First-principles data

clean (110) surface of InP, reaction H2 → H* + H* (dissociative adsorption), 1.47 nm² cell; r2SCAN+rVV10; length of the newly formed H-P bond in the product 1.42 Å; length of the newly formed H-In bond in the product 1.72 Å
bare (0001) surface of α-quartz SiO2, closed by siloxane bridges, one impact of a neutral 50 eV Ar atom, incident along the normal, aimed at a point 0.1 Å from the highest Si atom, on a line that passes 1.57 Å from O at the top and 1.51 Å from O 0.1 Å below the top, slab at 0 K; PBEsol on r2SCAN geometries (remark: not checked against measurements; one trajectory, not a mean); total-energy difference, final state (relaxed slab, departed species at rest) minus initial state (undisturbed slab, free projectile) 3.77 eV